First-principles data

compound  space group  case  functional  computed E_gap [eV]  observed
Al2SbAs  P-4m2  1 + 1 superlattice  PBE0  2.01  -
rhombohedral B₄P₂AsSb  R3m  -  N12-SX  0.89  -
orthorhombic MgCd₂S₂Se  Imm2  -  PBEsol+D3(BJ)  1.44  -
monoclinic Ca₂TaNbO₇  Cm  -  GW (G0W0@HSE06)  7.08  -
tetragonal TaFePtPd  I4̄m2  under biaxial strain of -2% in the (001) plane  PBEsol+DMFT  0.00  -
trigonal HfV₃S₃Se₅  P3m1  -  r2SCAN+SOC  0.00  -
hexagonal Ta₂N  P6₃/mmc  fixed Mo₂N cell  r2SCAN meta-GGA  0.00  unstrained Ta2N (phase not stated): band gap 0 eV (metallic, no gap)
orthorhombic Cd₅Hg₂S₆Se  Imm2  +1% axial strain in the [100] direction  HSE06 hybrid DFT  1.22  -
cubic ScAgPtZn  F4̄3m  fixed ScRhPtZn cell  DFT (PBEsol)  0.00  -
Sc5C3N  P63mc  +3% shear strain between [0001] and [1-100]  HSE06 hybrid DFT  0.66  -
cubic ZrIrBi  F4̄3m  fixed ZrIrSb cell  r2SCAN meta-GGA  1.00  -
orthorhombic SrNiGeZn₂  Cmcm  -  DFT-LDA  0.00  -
monoclinic BaCaNi  P2₁/m  -  HISS  0.00  -
tetragonal Sc₃CoNi₂  P4/mmm  -  HISS  0.00  -
PtAg3Zn4  P4/mmm  -  HISS+SOC  0.00  -
orthorhombic Ba₂SiS₄  Ama2  fixed Sr₂SiS₄ cell  DD-RSH-CAM  4.66  -
SnVSe2Te2  P3m1  -  DFT-LDA  0.00  -
SiHF3  Cmc21  at 4.5 GPa  DD-r2SCANH  13.66  -
ZnIn2SiO6  R3  -  HSE06 hybrid DFT  3.65  -
monoclinic Cs₄H₄TeSSe₂  Cm  -  DD-RSH-CAM  5.06  -
tetragonal Y₂PtAu  P4/mmm  fixed Ca₂PtAu cell  WC  0.00  -
tetragonal NbPtAl₂  P4/mmm  +1.5% strain along the [001] axis, no transverse cell relaxation  DFT (PBEsol)  0.00  -
tetragonal ScTaO₄  I4₁md  fixed IrTaO₄ cell  HSE06 hybrid DFT  4.94  -
tetragonal MgLa₂Ga₃  P4/mmm  -  HSE06 hybrid DFT  0.00  -